First-principles data

Crystal  Theory  Remark  Result
splitting of adsorbed SiClI2 into adsorbed SiClI and one iodine adatom on the silicon-terminated (210) face of HfSi (axis lengths b < c < a)  harmonic transition-state theory on r2SCAN+rVV10//rev-vdW-DF2  the same calculation in rev-vdW-DF2 missed its lab check on barriers  log10 k_f(200 °C) in s⁻¹ 11.8; log10 k_f(300 °C) in s⁻¹ 11.9; log10 k_f(400 °C) in s⁻¹ 12.0; log₁₀(k_−1/s⁻¹), reverse step, per site with θ = 1 for each reacting adsorbate, T = 300 °C 9.4
surface decomposition of MoOCl3* to MoOCl2* + Cl* on the Si termination of Mo5Si3(110)  harmonic transition-state theory on RPBE//rev-vdW-DF2  a bond is so stretched that an adsorbate may be little more than its pieces; the barrier may be too low, as DFT didn't follow the whole path  log10 k_f(200 °C) in s⁻¹ 10.9; log10 k_f(300 °C) in s⁻¹ 11.2; log10 k_f(400 °C) in s⁻¹ 11.4